Simulation summary

With PBEsol, we obtain for rock-salt indium mononitride(110) (Fm-3m, no. 225) (9.8 Å thick film) a mean nearest-neighbour distance of 2.246 Å, a slab thickness between the outermost nuclei of 8.145 Å and a shortest interatomic distance of 2.191 Å.